Simulation summary

Calculations on a free-standing (110) film of 12 cation layers cut from anatase (I41/amd) TiO2 (with 3 H2O taken up on each face per 25 Å² cell) with r²SCAN+rVV10 (remark: not checked against measurements; some molecules are loosely bound and turn easily; sensitive to the arrangement of H) yield a mean cation–O bond length for 2-coordinate O on the higher-vacuum-level side of 1.86 Å, a mean Bader charge qB of oxygen with 2 cation neighbours at the face where the vacuum level is higher of -1.11 e, an average cation–OH bond length for OH coordinated to 1 cation on the higher-vacuum-level face of 1.89 Å, an average net Bader charge of OH with 1 cation neighbor at the higher-vacuum-level surface of -0.60 e, an average bond length of OH bonded to 2 cations on the surface with the higher vacuum level of 2.06 Å and an average net Bader charge of OH with 2 cation neighbors at the higher-vacuum-level surface of -0.64 e.